CaEuFe4Si4 (space group Cmmm) | GGA-PBEsol | average distance between Eu and its 16 nearest neighbours: 3.101 Å